Simulation summary

DFT-r2SCAN gives the gallium zirconium fluoride GaZrF5 (C2/c, monoclinic) a NN Zr–F separation of 1.97 Å and a NN Ga–F separation of 2.25 Å.